Computed values

According to HSE06, Mg₂AsP₇ (space group P1, no. 1) has a density of 2.814 g/cm³, a mean distance to the nearest neighbour of 2.278 Å, a lattice constant a of 5.136 Å, a lattice constant b of 5.202 Å, a lattice constant c of 7.601 Å and a mean distance from P to its 2 nearest neighbours of 2.192 Å.
According to HSE06+D3(BJ), TaWSe3S (space group Pm) (+0.75% biaxial strain in the (001) plane) has a volume of 19.2 Å³/atom.